Computed values

Compound	Case	Method	Remark	Adsorption energy (negative values indicate binding) [eV]
NO adsorbed on Ru(0001) precovered with 1.9 (Cp) per nm²	1.59 nm² cell	rev-vdW-DF2	this method missed its lab check on clean surfaces	-3.01